Calculated properties

PtInTe in Pca21 by r2SCAN → interband ε_2 at 0.5 eV 50, interband ε_2 at 0.75 eV 32, interband ε_2 at 1 eV 22, interband ε_2 at 1.25 eV 14, interband ε_2 at 1.5 eV 12, interband ε_2 at 2 eV 16
Hf4AlP in I422 by r2SCAN → interband ε_2 at 0.5 eV 55, interband ε_2 at 0.75 eV 33, interband ε_2 at 1 eV 34, interband ε_2 at 1.25 eV 23, interband ε_2 at 1.5 eV 19, interband ε_2 at 2 eV 18